Within r²SCAN+rVV10, BiIn₂SbTe₄ [P2/m] is found to have a formation energy per atom of -0.24 eV atom⁻¹.
Hf₂Al₃Ge₂ [C2/m] was studied in r2SCAN, where its formation energy per atom equals -0.37 eV atom⁻¹.
TiP3TeO12 [R3c] was studied in r2SCAN, where its formation energy per atom equals -2.20 eV atom⁻¹.
MnHf₄(PO₄)₆ [R3̄] was studied in r²SCAN+U, where its formation energy per atom equals -3.04 eV atom⁻¹.